- Ga4AlIn3As4Sb4 [Cm]: r2SCAN meta-GGA mixing energy relative to GaAlAsSb and GaInAsSb in the P2/m structure 0.972 meV/atom